When an isolated neutral Hf–Tl atom pair (most stable electronic state found, E = 0 for the dissociated atoms) is calculated with scalar-relativistic r2SCAN (remark: not checked against measurements; lacks spin-orbit coupling, which matters here), the interatomic potential energy U(r) at r = 1.2 Å is 134.5 eV, the interatomic potential energy U(r) at r = 1.3 Å is 88.77 eV, the interatomic potential energy U(r) at r = 1.4 Å is 59.26 eV, the interatomic potential energy U(r) at r = 1.5 Å is 39.89 eV, the interatomic potential energy U(r) at r = 1.6 Å is 26.88 eV and the interatomic potential energy U(r) at r = 1.8 Å is 11.73 eV.